DFT results

crystal & space group & method & colour CIELAB (L*) & colour CIELAB (a*) & colour CIELAB (b*) & colour CIELAB (C*) \\
\hline
TiCoNiSn intermetallic & F$\bar{4}$3m & DFT-r2SCAN & 73 & -1 & -3 & 4 \\
Cs3Ag2SrBr9 & P-3m1 & r²SCAN+rVV10 & 36 & 37 & 23 & 44 \\
MoNi$_2$Pd$_5$ intermetallic & Pbam & DFT-r2SCAN & 88 & -1 & 3 & 3 \\
yttrium platinum germanide (Y$_3$Pt$_4$Ge$_4$) & Immm & DFT-r2SCAN & 75 & 0.00 & 3 & 3 \\